{"formula": "zinc oxide", "case": "Cu-F pair (CuZn–FO), charge +1, spin 1/2, about Cs symmetry, nucleus: Zn with 4 O at 1.96 to 2.01 Å, 3.15 Å from the atom with the most spin, mean of 2 alike", "xc": "PBEsol on HSE06 geometries", "remark": "the isotropic part lacks core polarization", "a_iso(⁶⁷Zn) [MHz]": -0.57, "axial hyperfine parameter b(⁶⁷Zn) (where A∥ = a + 2b) [MHz]": 1.45}